DFT-HSE06 run on In6PAs5 (R3, No. 146) finished: computed widest gap near the Fermi level = 0.585 eV, computed gap between filled and empty levels = 0.585 eV
r²SCAN+rVV10 run on InGa7Se6S2 (P3m1, No. 156), cadmium dopant on an indium site, 1 out of 4 finished: computed widest gap near the Fermi level = 1.059 eV, computed gap between filled and empty levels = 0.000 eV
DFT-r2SCAN run on AgIn4AlTe8 (P-42m, No. 111), iodine dopant on a tellurium site (next to 1 Al and 2 In), x_I = 12.5% finished: computed widest gap near the Fermi level = 0.433 eV, computed gap between filled and empty levels = 0.000 eV
TASK run on YInSe2 (R-3m), Ba substituting for Y, 1 in 7 finished: computed widest gap near the Fermi level = 1.743 eV, computed gap between filled and empty levels = 0.000 eV
DFT-HSE06 run on stannite Cu2HgSnSe4 (I-42m), Ta substituting for Sn, 1 in 4 finished: computed widest gap near the Fermi level = 0.550 eV, computed gap between filled and empty levels = 0.000 eV; vs measured: undoped Cu2HgSnSe4 (tetragonal, I-42m): band gap 0.17 eV
DSH run on cinnabar (HgS) (P3221) finished: computed widest gap near the Fermi level = 2.442 eV, computed gap between filled and empty levels = 2.442 eV; vs measured: band gap 2.1 eV (cinnabar (alpha), direct)
DFT-HSE06 run on Mo2SSeTe2, bismuth dopant on a selenium site in a sheet, 1 out of 6 finished: computed widest gap near the Fermi level = 0.858 eV, net spin moment of the cell = 1 μB, largest spin moment on one atom = 0.402 μB
SCAN+rVV10 run on CaSn2O4 (Imma, No. 74), antimony dopant on a tin site (6-fold site), 1 out of 8 finished: computed widest gap near the Fermi level = 1.279 eV, computed gap between filled and empty levels = 0.000 eV
DFT-r2SCAN run on In2GaAl3N6 (R3, No. 146), neutral vacancy on the indium sublattice (site 1 of 2), 48-atom host supercell finished: computed widest gap near the Fermi level = 1.025 eV, computed gap between filled and empty levels = 0.596 eV
DFT-HSE06 run on SrCu2O2 (I41/amd), Rb substituting for Sr, 1 in 6 finished: computed widest gap near the Fermi level = 2.265 eV, computed gap between filled and empty levels = 0.702 eV, net spin moment of the cell = 1 μB, largest spin moment on one atom = 0.195 μB; vs measured: SrCu2O2 (I41/amd): band gap 3.2 eV (p-type)
DFT-HSE06 run on Ga4GeSb2Se (I-42m, No. 121) finished: computed widest gap near the Fermi level = 0.758 eV, computed gap between filled and empty levels = 0.758 eV
DFT-r2SCAN run on SnSi6C7 (R3, No. 146), nitrogen dopant on a carbon site (next to 3 Si), x_N = 7.14% finished: computed widest gap near the Fermi level = 1.875 eV, computed gap between filled and empty levels = 0.000 eV